[hybrid DFT (HSE06)] Ba3 Cu6 Mg1 Zn2 (C2/m) (remark: doubtful: it includes the strain energy of another functional's geometry): energy of mixing ΔE_mix (reference states: BaMgCu₂ and BaZnCu₂, both in space group R-3m) = 4.554 meV atom⁻¹